Calculated properties

Task: estimate the r²SCAN+rVV10 result for a Pca2_1 Hf0.5Zr0.5O2 (100) slab in vacuum (8 cation layers) (polar along c, Hf and Zr ordered in alternate layers, after adsorption of 2 H2O on each face of the 26 Å² cell) (remark: the same calculation in HSE06 missed its lab check; sensitive to the arrangement of H; the k-mesh can miss a band edge).
Answer: ionisation energy from the bulk band edge (polarisation's positive face) 6.03 eV and bulk-referenced ionization potential of the negatively polarized surface 6.47 eV

Q: What does one-shot HSE06 on r²SCAN+rVV10 orbitals and geometries give for a free-standing (010) film of 6 cation layers cut from polar orthorhombic (Pca21) HfO2 (polar axis c, with 1 NH3 taken up on each face per 26 Å² cell) (remark: this method missed its lab check; sensitive to the arrangement of H; the k-mesh can miss a band edge)?
A: The ionization energy (IE) from the bulk VBM to the mean vacuum level of the two faces is 6.54 eV.

Q: What does r²SCAN+rVV10 give for a freestanding (-111)-oriented monoclinic ZrO2 (P21/c) thin film with a thickness of 5 cation layers (3 H2O adsorbed on each surface per 44 Å² cell) (remark: not checked against measurements; sensitive to the arrangement of H; the k-mesh can miss a band edge)?
A: The mean ionization potential (IP) of the top and bottom surfaces is 6.24 eV, the χ (mean of both faces) is 2.00 eV and the calculated electronic band gap (counting any surface states) is 4.24 eV.